Calculated properties

Formula; Symmetry; Method; Result
K₆I₅Br; C2/m; r2SCAN with spin–orbit coupling; "magnitude of the valence-band spin splitting 0.00 meV; α (VB spin splitting) 0.00 eV Å; SOC-induced conduction-band spin splitting 0.00 meV; CB spin-splitting coefficient α 0.00 eV Å"
NaCuMgSe₂; P2/c; r2SCAN with spin–orbit coupling; "magnitude of the valence-band spin splitting 0.00 meV; α (VB spin splitting) 0.00 eV Å; SOC-induced conduction-band spin splitting 0.00 meV; CB spin-splitting coefficient α 0.00 eV Å"
TeSe₂; C2; r2SCAN with spin–orbit coupling; "magnitude of the valence-band spin splitting 210 meV; SOC-induced conduction-band spin splitting 11 meV"
magnesium titanate perovskite; Pnma; r2SCAN with spin–orbit coupling; "magnitude of the valence-band spin splitting 0.00 meV; α (VB spin splitting) 0.00 eV Å; SOC-induced conduction-band spin splitting 0.00 meV; CB spin-splitting coefficient α 0.00 eV Å"
K₂Li₂TiSe₄; I4̄2m; r2SCAN with spin–orbit coupling; "magnitude of the valence-band spin splitting 3 meV; α (VB spin splitting) 0.08 eV Å; SOC-induced conduction-band spin splitting 0.00 meV"
Cs₄KTl₃Br₈; R3̄m; r2SCAN with spin–orbit coupling; "magnitude of the valence-band spin splitting 0.00 meV; α (VB spin splitting) 0.00 eV Å; SOC-induced conduction-band spin splitting 0.00 meV; CB spin-splitting coefficient α 0.00 eV Å"
rock-salt GaN; Fm-3m; r2SCAN with spin–orbit coupling; "magnitude of the valence-band spin splitting 0.00 meV; α (VB spin splitting) 0.00 eV Å; SOC-induced conduction-band spin splitting 0.00 meV; CB spin-splitting coefficient α 0.00 eV Å"
C₂₀H₈N₂S₄; P2₁; r2SCAN with spin–orbit coupling; "magnitude of the valence-band spin splitting 0.00 meV; SOC-induced conduction-band spin splitting 0.00 meV"